Calculated properties

1. amorphous InGaZnO4 of low density (4.75 g/cm³), Zn atom (bonded to 3 O and 1 H; to 4 O without the defect; 1.97 Å from the defect) at an O vacancy holding two H (charge +2; as one H on metal and a hydroxyl; the missing O was bonded to 1 In and 3 Zn; nearest metals Zn at 1.9 Å, In at 1.9 Å, Zn at 2.0 Å, Zn at 3.1 Å and Zn at 3.2 Å): r²SCAN (remark: such values missed their lab check; a learned potential made the glass) ⁶⁷Zn quadrupole coupling C_Q (eQV_zz/h) -32.3 MHz, asymmetry parameter η of the electric field gradient tensor 0.83